Computed values

Ni4Co3RuGe4 [P3m1] by r2SCAN (remark: doubtful) -> enthalpy of formation -0.09 eV atom⁻¹
Pt2ZrSe6 [C2/m], (001) biaxial strain, ε∥ = +2.4%, ε⊥ = 0 by r²SCAN+D3(BJ) -> calculated band-gap energy 0.63 eV
SnZnH6 [R-3] by r2SCAN -> electronic density of states near the Fermi level (within about 0.2 eV) 0.112 states/eV per atom
VNaCsF2Br4 [I-4m2] by HSE06 -> net magnetization 0.11 μ_B/atom
Al2Ga5InAs8 [C2], 4.5 GPa by GLLB-SC -> directional harmonic mean hole mass ⟨1/mh*⟩⁻¹ 0.182 mₑ
Ca3La6BC2Ga3 [C2/m] by PBEsol -> electronic density of states near the Fermi level (within about 0.4 eV) 0.933 states/eV per atom
ZnSn2Cd2Se5 [R3m], 4.5 GPa by vdW-DF2 -> volume per atom 25.0 Å3/atom
Al2Ir3Mn [P-3m1], 20 GPa by LDA -> calculated band-gap energy 0.00 eV
Zn3Ag7 [C2/m] by r2SCAN -> cell length a 9.550 angstrom, length of lattice vector b 2.882 angstrom, lattice constant c 12.04 angstrom, calculated density 9.684 g/cm^3, average nearest-neighbor distance ⟨dNN⟩ 2.761 angstrom, angle between the a and c axes of the conventional cell 100.1 deg
PtTaS4 [P2/m] by r²SCAN+rVV10 -> enthalpy of formation -0.76 eV atom⁻¹
Bi2Zn2O7 [C2/m] by PBEsol -> enthalpy of formation -0.91 eV atom⁻¹
Nb4Se3S5 [P3m1] by r²SCAN+D3(BJ) -> electronic density of states near the Fermi level (within about 0.4 eV) 0.530 states/eV per atom, ΔE relative to the Cm ordered structure (58% unlike pairs) 1.446 meV per atom
Sn2LiNaCl6 [R3] by PBEsol -> incompressibility 16 GPa
Mo3Ru5 [P4/mmm] by r2SCAN -> volume per atom 14.7 Å3/atom
AlCuF6 [R-3] by PBEsol -> enthalpy of formation -2.40 eV atom⁻¹
Pb7SnS6Se2 [P2/m] by LAK -> calculated min. direct gap 0.697 eV